TiWC2 (space group R-3m, no. 166) was studied in DFT (r2SCAN), where its volume per atom equals 10.2 Å3/atom.
Within r2SCAN with the coupling to phonons, ScZrTc3Ru (space group P6_3mc, no. 186) (spin-orbit: if heavy) is found to have a linear specific heat coefficient γ_el (r2SCAN, incl. any SOC correction) of 15.63 mJ/(mol K²).
Measurements on BaAl2O4 (P63) find a formation enthalpy of -2326 kJ/mol. Within DFT (r2SCAN), BaAl2O4 (space group P1, no. 1) is found to have a formation enthalpy of -3.33 eV per atom.
Within DFT (r2SCAN), ZnPd2S3 (space group I-4m2, no. 119) is found to have a formation enthalpy of -0.59 eV per atom.